Formula	Symmetry	Functional	Conduction-band effective mass [m0]
ReAlSi	Ibam	r²SCAN+rVV10	0.54